DFT results

Formula, Symmetry, Functional, G [GPa], Modulus of elasticity [GPa]
SbO(AsO4), P212121, DFT (r2SCAN), 46, 112
tetragonal Cs1 Te2 Tl1, I4/mcm, r²SCAN+rVV10, 10, 26
tetragonal Cu1 Fe1 Ni2, P4/mmm, DFT (r2SCAN), 80, 211
triclinic Fe1 Gd1 Mg11 O36 Si11, P1, DFT (r2SCAN), 110, 282
tetragonal Bi1 I1 Mg2, I-42d, r²SCAN+rVV10, 7, 19
BaSc7Sb4S4, Pmmm, DFT (PBEsol), 43, 110
monoclinic S6 V5, C2/m, DFT (r2SCAN), 60, 147
half-Heusler TaCoSn, F-43m, DFT (PBEsol), 93, 239
La2TiTa3N8, Cm, DFT (PBEsol), 140, 350
Ti10O19, C2/m, DFT (r2SCAN), 60, 155
RbLa15Ge6Te12, P-31m, DFT (r2SCAN), 12, 31
tetragonal Al5 Mn1 Si1 Ta1, P4/mmm, DFT (r2SCAN), 81, 199
orthorhombic B1 Cr3 Si5, Cmcm, DFT (r2SCAN), 180, 421
Sc16Ni3Pd5, R3m, DFT (r2SCAN), 26, 71
rhombohedral C7 Ta3 Y4, R-3m, DFT (r2SCAN), 145, 351
cubic Fe1 Ge1 Ta1, F-43m, DFT (r2SCAN), 91, 234
tetragonal Cu1 O1 Ti2, P4/nmm, DFT (r2SCAN), 79, 208
Sr24RuSi8O7, P-1, r²SCAN+rVV10, 29, 71
orthorhombic C27 W26, Amm2, DFT (r2SCAN), 270, 655
tetragonal Hg1 Na4 Te2, P4/mmm, r²SCAN+rVV10, 15, 37
monoclinic Nb8 O21 Sn1, P2/c, DFT (r2SCAN), 62, 159
trigonal Bi2 Sb1 Te3, P-3m1, r²SCAN+D4, 19, 46
rhombohedral As3 Ga2 Rh7, R-3m, r²SCAN+rVV10, 60, 164
trigonal In3 Rh7 Sn6, P-31m, DFT (r2SCAN), 42, 115